DFT results

- wurtzite AlN [P63mc], B substitutional on Al complexed with an Y substitutional on Al, charge -1, spin 1/2, about Cs symmetry, nucleus: Al with 4 N at 1.88 to 1.92 Å and 1 B at 2.39 Å, 2.39 Å from the atom with the most spin, mean of 2 alike: DD-PBE0 on HSE06 geometries site spin magnetisation (Voronoi-cell integration) 0.077 electrons
- ZrSiO4 [I41/amd], La on Zr's site next to N on O's site, charge +1, spin 1/2, about C1 symmetry, nucleus: Si with 3 O at 1.59 to 1.60 Å and 1 N at 1.81 Å, 1.81 Å from the atom with the most spin: DD-PBE0 on HSE06 geometries (remark: a lower, rearranged state exists) site spin magnetisation (Voronoi-cell integration) 0.004 electrons
- θ-Al2O3 [C2/m], Hf on Al's site next to interstitial H, charge +1, spin 1/2, on the Al site with 6 O at a mean 1.93 Å, about Cs symmetry, nucleus: Hf with 6 O at 2.02 to 2.22 Å and 1 H at 2.48 Å, part of the defect, 2.48 Å from the atom with the most spin: DFT-HSE06 (remark: this charge is never the stable one) site spin magnetisation (Voronoi-cell integration) 0.185 electrons, net s-electron spin within the atom's projector augmented-wave sphere 0.004 electrons, l = 1 component of the spin population in the atom's PAW sphere 0.005 electrons, d-projected spin magnetization within the atom's PAW sphere 0.161 electrons
- monoclinic HfO2 [P21/c], Lu on Hf's site next to Nb on Hf's site, charge +1, spin 1/2, about C1 symmetry, nucleus: Nb with 7 O at 1.89 to 2.25 Å, part of the defect, 3.7 Å from the atom with the most spin: DFT-HSE06 site spin magnetisation (Voronoi-cell integration) -0.002 electrons, d-projected spin magnetization within the atom's PAW sphere -0.002 electrons